DFT (r2SCAN) gives barium bismuthate [R3] a distance between the nearest bismuth and oxygen atoms of 2.13 angstrom and a distance between the nearest barium and oxygen atoms of 2.54 angstrom.
DFT (r2SCAN) gives Sc3CoGe2 [Pnma] a distance between the nearest cobalt and germanium atoms of 2.41 angstrom and a distance between the nearest scandium and cobalt atoms of 2.61 angstrom.
r2SCAN+rVV10 predicts that C₃H₁₈ClLaNO₁₃P₃ [Cc] has a distance between the nearest hydrogen and oxygen atoms of 0.97 angstrom, a distance between the nearest nitrogen and hydrogen atoms of 1.04 angstrom, a distance between the nearest hydrogen and carbon atoms of 1.09 angstrom, a distance between the nearest phosphorus and oxygen atoms of 1.50 angstrom, a distance between the nearest hydrogen and chlorine atoms of 1.97 angstrom and a distance between the nearest lanthanum and oxygen atoms of 2.45 angstrom.
r2SCAN+U gives rhabdophane-type cerium(III) phosphate a distance between the nearest phosphorus and oxygen atoms of 1.54 angstrom and a distance between the nearest cerium and oxygen atoms of 2.44 angstrom.
r2SCAN+U predicts that Zn₃Mn₂Ta₆O₂₀ (zinc manganese tantalum oxide) [P1] has a distance between the nearest zinc and oxygen atoms of 1.86 angstrom, a distance between the nearest tantalum and oxygen atoms of 1.90 angstrom and a distance between the nearest manganese and oxygen atoms of 2.05 angstrom.
DFT (r2SCAN) gives the Fe-Ni-Rh compound Fe₄Ni₅Rh₂ [P1̄] a shortest Fe–Fe bond length of 2.49 angstrom, a distance between the nearest iron and nickel atoms of 2.49 angstrom and a distance between the nearest nickel and rhodium atoms of 2.54 angstrom.
r2SCAN+U gives MgCrO₃ (magnesium chromium oxide) [Pnma] a distance between the nearest chromium and oxygen atoms of 1.88 angstrom and a distance between the nearest magnesium and oxygen atoms of 2.01 angstrom.
r2SCAN+rVV10 predicts that Tl₂AgAuTe₂ (thallium silver gold telluride) [P6̄m2] has a distance between the nearest silver and tellurium atoms of 2.73 angstrom, a distance between the nearest gold and tellurium atoms of 2.73 angstrom and a distance between the nearest thallium and silver atoms of 3.54 angstrom.
DFT (r2SCAN) predicts that the Ti-Zn-Al compound Ti₄ZnAl₅ [P4/m] has a distance between the nearest titanium and zinc atoms of 2.71 angstrom and a shortest Al–Al bond length of 2.74 angstrom.
DFT (r2SCAN) gives Mn4ZnGa3 [Pmmm] a distance between the nearest manganese and gallium atoms of 2.66 angstrom and a distance between the nearest manganese and zinc atoms of 2.68 angstrom.
DFT (r2SCAN) gives NH₅AlBP₂O₉ [P2₁/c] a distance between the nearest hydrogen and oxygen atoms of 0.96 angstrom, a distance between the nearest nitrogen and hydrogen atoms of 1.02 angstrom, a distance between the nearest boron and oxygen atoms of 1.45 angstrom, a distance between the nearest phosphorus and oxygen atoms of 1.51 angstrom and a distance between the nearest aluminum and oxygen atoms of 1.85 angstrom.
r2SCAN+rVV10 predicts that C₂₀H₁₆N₂ [P2₁] has a distance between the nearest carbon and hydrogen atoms of 1.08 angstrom, a shortest C–C bond length of 1.36 angstrom and a distance between the nearest carbon and nitrogen atoms of 1.37 angstrom.
r2SCAN+U gives MnInZrF7 [Cmcm] a distance between the nearest zirconium and fluorine atoms of 2.03 angstrom, a distance between the nearest manganese and fluorine atoms of 2.12 angstrom and a distance between the nearest indium and fluorine atoms of 2.90 angstrom.
r2SCAN+U gives MgCuBa₂Sb₂F₁₄ [P1̄] a distance between the nearest copper and fluorine atoms of 1.86 angstrom, a distance between the nearest magnesium and fluorine atoms of 1.91 angstrom, a distance between the nearest antimony and fluorine atoms of 2.01 angstrom and a distance between the nearest barium and fluorine atoms of 2.49 angstrom.
r2SCAN+rVV10 gives CsCrP2TeS6 [C2] a distance between the nearest phosphorus and sulfur atoms of 2.02 angstrom, a distance between the nearest chromium and sulfur atoms of 2.42 angstrom, a distance between the nearest phosphorus and tellurium atoms of 2.50 angstrom and a distance between the nearest cesium and sulfur atoms of 3.63 angstrom.
r2SCAN+rVV10 predicts that CsPb2ScBr8 [P-1] has a distance between the nearest scandium and bromine atoms of 2.64 angstrom, a distance between the nearest lead and bromine atoms of 2.86 angstrom and a distance between the nearest cesium and bromine atoms of 3.57 angstrom.
r2SCAN+rVV10 gives C₁₂H₁₆Br₂N₂Na₂O₇S₂ [C2] a distance between the nearest sodium and oxygen atoms of 2.37 angstrom.
r2SCAN+U+rVV10 gives TlCoBr4 [P-1] a distance between the nearest cobalt and bromine atoms of 2.40 angstrom and a distance between the nearest thallium and bromine atoms of 2.83 angstrom.
r2SCAN+rVV10 gives cesium nonachlorodibismuthate [P3̄m1] a distance between the nearest bismuth and chlorine atoms of 2.58 angstrom and a distance between the nearest cesium and chlorine atoms of 3.73 angstrom.
DFT (r2SCAN) gives La2InSn8 [P4/mmm] a distance between the nearest indium and tin atoms of 3.24 angstrom, a shortest Sn–Sn bond length of 3.29 angstrom and a distance between the nearest lanthanum and tin atoms of 3.31 angstrom.
DFT (r2SCAN) predicts that the Mg-Ag-Zn compound Mg₂AgZn₂ [C2/c] has a shortest Zn–Zn bond length of 2.59 angstrom, a distance between the nearest silver and zinc atoms of 2.66 angstrom and a distance between the nearest magnesium and zinc atoms of 2.80 angstrom.
DFT (r2SCAN) gives the Ca-Au-Ga compound Ca₈Au₂Ga [Cm] a distance between the nearest calcium and gold atoms of 3.05 angstrom and a distance between the nearest calcium and gallium atoms of 3.19 angstrom.
DFT (r2SCAN) predicts that Y3Fe4Al2 [P-1] has a shortest Fe–Fe bond length of 2.56 angstrom, a distance between the nearest iron and aluminum atoms of 2.63 angstrom and a distance between the nearest yttrium and iron atoms of 3.06 angstrom.
r2SCAN+rVV10 gives TlNaGe₂Cl₆ [C2/c] a distance between the nearest germanium and chlorine atoms of 2.33 angstrom, a distance between the nearest sodium and chlorine atoms of 2.81 angstrom and a distance between the nearest thallium and chlorine atoms of 3.19 angstrom.
DFT (r2SCAN) predicts that the Hf-Nb-Mn compound HfNbMn₂ [I4/mmm] has a distance between the nearest hafnium and manganese atoms of 2.86 angstrom and a distance between the nearest niobium and manganese atoms of 2.86 angstrom.
DFT (r2SCAN) predicts that Sr2AgAu4Ge3 [P-4m2] has a distance between the nearest gold and germanium atoms of 2.51 angstrom, a distance between the nearest silver and gold atoms of 2.69 angstrom and a distance between the nearest strontium and gold atoms of 3.43 angstrom.
r2SCAN+rVV10 predicts that RbAg₂AuSe₂ (rubidium silver gold selenide) [Pnnm] has a distance between the nearest gold and selenium atoms of 2.46 angstrom, a distance between the nearest silver and selenium atoms of 2.62 angstrom and a distance between the nearest rubidium and selenium atoms of 3.42 angstrom.
DFT (r2SCAN) gives Li₅Hf₂F₁₃ (lithium hafnium fluoride) [C2/m] a distance between the nearest lithium and fluorine atoms of 1.93 angstrom and a distance between the nearest hafnium and fluorine atoms of 2.03 angstrom.
r2SCAN+rVV10 predicts that KBiCdCl₆ (potassium bismuth cadmium chloride) [P3̄1c] has a distance between the nearest cadmium and chlorine atoms of 2.63 angstrom, a distance between the nearest bismuth and chlorine atoms of 2.72 angstrom and a distance between the nearest potassium and chlorine atoms of 3.09 angstrom.
DFT (r2SCAN) gives TmCo₁₂B₆ (thulium cobalt boride) [R3̄m] a distance between the nearest cobalt and boron atoms of 2.00 angstrom and a distance between the nearest thulium and boron atoms of 2.98 angstrom.
DFT (r2SCAN) predicts that CsPmS₂O₈ [P3̄] has a distance between the nearest sulfur and oxygen atoms of 1.45 angstrom, a distance between the nearest promethium and oxygen atoms of 2.33 angstrom and a distance between the nearest cesium and oxygen atoms of 3.27 angstrom.
DFT (r2SCAN) gives germanium(II) oxide [P2₁2₁2₁] a distance between the nearest germanium and oxygen atoms of 1.89 angstrom.